{"formula": "Te4O9", "sg": "R-3", "xc": "evGW0", "calculated band gap [eV]": 4.4}
{"formula": "Li6Sr2Al", "sg": "C2/m", "xc": "r²SCAN+rVV10", "mass density [g/cm3]": 1.72, "decomposition energy ΔEd (compound minus competing phases) [meV/atom]": 19, "atomisation energy per atom [eV atom⁻¹]": 1.97, "Fermi-level density of states [per eV per atom]": 0.46}
{"formula": "EuInN", "sg": "P4/nmm", "case": "(110) surface", "xc": "r²SCAN", "E_vac − EF [eV]": 3.0}
{"formula": "LaCoGeN(001) surface", "sg": "P4/nmm", "xc": "r²SCAN", "remark": "on the LaN side of (001), with the saddle 0.04 eV below the gas", "r2SCAN activation energy for H2 dissociation from the gas phase [eV]": 0}
{"formula": "Mg2Ge3O8", "sg": "C2/m", "xc": "the study of doping limits (r²SCAN, against HSE06's band edges)", "EC − EF at the n-type doping limit [eV]": 0.81, "p-type pinning energy relative to the VBM [eV]": 1.72}
{"formula": "Mg5Rh2", "sg": "P63/mmc", "xc": "r²SCAN", "E_form of the lowest-energy stoichiometric antisite pair [eV]": 1.48}
{"formula": "TlPb2Se3", "sg": "Immm", "xc": "r²SCAN+rVV10", "calculated band gap [eV]": 0.0}
{"formula": "Sb2Se3", "sg": "P21/c", "xc": "r²SCAN+rVV10", "G [GPa]": 14, "elastic modulus [GPa]": 34}
{"formula": "Ta24W7Mn", "sg": "Fmmm", "xc": "r²SCAN", "formation enthalpy [eV atom⁻¹]": 0.0}
{"formula": "Ag2InGaTe2Se2", "sg": "C2", "xc": "HSE06", "calculated min. direct gap [eV]": 1.14}
{"formula": "BaIrAgH6", "sg": "F-43m", "xc": "r²SCAN", "formation enthalpy [eV atom⁻¹]": -0.4}
{"formula": "BaSn3O4", "sg": "P-62c", "xc": "an optimally tuned hybrid with spin-orbit coupling", "calculated band gap [eV]": 3.1}
{"formula": "CaCu4Al8", "sg": "I4/mmm", "xc": "r²SCAN+rVV10", "bulk modulus K [GPa]": 107}
{"formula": "RbCuTe2", "sg": "P4/nmm", "xc": "r²SCAN+rVV10", "mass density [g/cm3]": 5.47, "decomposition energy ΔEd (compound minus competing phases) [meV/atom]": 21, "atomisation energy per atom [eV atom⁻¹]": 3.06, "Fermi-level density of states [per eV per atom]": 0.38}
{"formula": "Y2IrGe2", "sg": "C2/m", "xc": "HSE06", "mass density [g/cm3]": 8.30, "decomposition energy ΔEd (compound minus competing phases) [meV/atom]": -13}
{"formula": "α-Ga2O3", "sg": "R-3c", "xc": "HSE06", "remark": "or more", "minimum vertical separation between the two lowest conduction bands near the CBM (HSE06) [eV]": 3}